Computed values

* Ni(111) on a TiSi₂(010) (C49 structure) substrate: r2SCAN+rVV10 interfacial distance 1.74 Å
* Cr dissolved in Pt at 900 K: r2SCAN intergranular segregation free energy 0.123 eV, GB segregation energy at the energetically preferred site -0.097 eV, solute relaxation volume -1.821 Å3
* LuPt/a-ZrO₂ interface: r2SCAN (remark: a learned potential made the glass; this method failed a lab check: effective work function on HfO₂) effective metal work function 3.622 eV
* Cd(0001) on Hf-ended SrHfO3(010) (orthorhombic perovskite structure): r2SCAN+rVV10 with HSE06 band edges n-type SBH 2.32 eV
* rhombohedral Ti₈C₅(011̄2) grown on tetragonal CdSnAs₂(100): r2SCAN+rVV10 (remark: this method failed a lab check: work of separation) work of separation 2.14 J/m^2
* MoN–BP(110) interface: r2SCAN with HSE06 band edges (remark: this method failed a lab check: a barrier's change between two contacts on one III–V crystal; this method failed a lab check: a barrier's change between two nitrides or other such compounds on Si or Ge) n-type SBH 1.18 eV, p-type SBH 0.76 eV
* Ce(001) on HfN(110) (rock salt structure): r2SCAN+rVV10 work of separation 3.56 J/m^2, adhesion work (no more than twice the surface energy of the metal) 2.92 J/m^2, contact angle θ 0 deg, interfacial distance 2.33 Å
* La₃Sn₇–AlP(001) interface: r2SCAN interface energy E_int 0.24 J/m^2
* monoclinic SrNb₂O₆(101) grown on orthorhombic GeS(100): r2SCAN+rVV10 work of separation 0.37 J/m^2, minimum atom–atom distance between film and substrate 1.97 Å, interfacial dipole energy 0.61 eV
* tetragonal CoSn₂(110) grown on monoclinic Y₂SiO₅(201̄): r2SCAN+rVV10 minimum atom–atom distance between film and substrate 2.28 Å, interfacial dipole energy 1.40 eV
* rhombohedral KDyS₂(0001)/monoclinic Ba₃As₁₄(010): r2SCAN+rVV10 with HSE06 band edges (remark: 4f levels left out) E_v(KDyS₂) - E_v(Ba₃As₁₄) 1.17 eV, E_c(KDyS₂) - E_c(Ba₃As₁₄) 2.57 eV
* LuB₂–Cd₂SeTe(110) interface: r2SCAN with HSE06 band edges (remark: this method failed its lab check) n-type SBH -0.10 eV, p-type SBH 1.20 eV
* amorphous Al2Mg2O5 on GaN: r2SCAN (remark: a learned potential made the glass) gate insulator density ρ_ins 2.834 g/cm³, ε_∞ of the gate dielectric 2.681
* Tl–GaP(001) interface: r2SCAN interface energy E_int 1.18 J/m^2
* a-Si₀.₈La₀.₂O₁.₆₃N₀.₁₈/GaN stack: r2SCAN (remark: a learned potential made the glass) gate insulator density ρ_ins 3.183 g/cm³, ε_∞ of the gate dielectric 2.675
* hexagonal Ru₂B₃(101̄2)/trigonal TiS₂(0001): r2SCAN+rVV10 with HSE06 band edges (remark: this method failed a lab check: a barrier's change between two metals on one substrate) n-type SBH 0.25 eV, p-type SBH 0.37 eV